monoclinic (P21/c) ZrO2 with Y on 6.25% of the cation sites and compensating vacancies on 1.56% of the O sites, clamped to the polar phase's (111) plane at +2% biaxial strain, in its own lowest orientation, one quasi-random Zr30Y2O63 cell by r2SCAN+rVV10 -> mean Born charge of yttrium 3.95 e, mean Born charge of zirconium 5.28 e, mean Born charge of oxygen -2.64 e
tetragonal (P42/nmc) phase of ZrO2 doped with Y on 12.5% of cation sites, with 3.12% of the O sites vacant for charge compensation, epitaxially strained to the (111) plane of the polar phase at +2% biaxial strain, in its own lowest-energy orientation, single Zr28Y4O62 SQS by r2SCAN+rVV10 (remark: the tetragonal cell is distorted, and is tetragonal only on average) -> mean Born charge of yttrium 3.96 e, mean Born charge of zirconium 5.34 e, mean Born charge of oxygen -2.67 e